Simulation summary

r²SCAN gives ZnGaAlO4 [No. 12] a V/N of 9.9 Å^3/atom.
HSEsol gives Cs2RbNbSe4 [No. 36] a V/N of 38.2 Å^3/atom.
r²SCAN predicts that BaAu3GaS4 [No. 33] has a V/N of 25.8 Å^3/atom.
r2SCAN+rVV10 gives K2MoO3(O2) [P1] (no spin) a V/N of 16.0 Å^3/atom.
r²SCAN predicts that SrSc2O2 [No. 166] has a V/N of 15.9 Å^3/atom.
r²SCAN predicts that LaMo3N5 [No. 63] has a V/N of 11.4 Å^3/atom.
r2SCAN+rVV10 predicts that Cu2MgSnS4 (copper magnesium tin sulfide) [No. 121] has a V/N of 20.4 Å^3/atom.
r²SCAN predicts that SrSnNbN3 [No. 107] has a V/N of 19.7 Å^3/atom.
r²SCAN gives Sr3Y2P4 [C2/c] a V/N of 30.9 Å^3/atom.
r2SCAN+rVV10 predicts that Ni2Cu3Bi3 [No. 63] has a V/N of 17.2 Å^3/atom.
r²SCAN gives BeNi4Al6SiO16 [No. 122] a V/N of 9.0 Å^3/atom.
r²SCAN predicts that CaBi2TeSe3 [No. 160] has a V/N of 30.7 Å^3/atom.
r²SCAN predicts that Ti2Zn5Sn [P4/mmm] has a V/N of 15.5 Å^3/atom.
r²SCAN predicts that BaLa2SnTe2 [No. 15] has a V/N of 38.3 Å^3/atom.
r2SCAN+rVV10 predicts that Cu2Ge2Te3 [No. 4] has a V/N of 25.8 Å^3/atom.
r²SCAN gives MgHfVN3 [No. 12] a V/N of 10.3 Å^3/atom.
r²SCAN gives Rh3Si [No. 82] a V/N of 13.5 Å^3/atom.
r²SCAN gives Ba2TaO5 [No. 2] a V/N of 15.4 Å^3/atom.
r²SCAN predicts that Ti3VFe4Sb4 [No. 6] has a V/N of 17.2 Å^3/atom.
r²SCAN predicts that TaN2 (tantalum dinitride) [No. 12] has a V/N of 11.6 Å^3/atom.
r2SCAN+rVV10 predicts that Bi2Sb2PoTe2 [No. 166] has a V/N of 33.9 Å^3/atom.
r²SCAN gives PmUSn3 [Cmmm] a V/N of 27.4 Å^3/atom.
r²SCAN predicts that TaW7 [No. 123] has a V/N of 16.1 Å^3/atom.
r²SCAN predicts that Cr8B [No. 59] has a V/N of 11.8 Å^3/atom.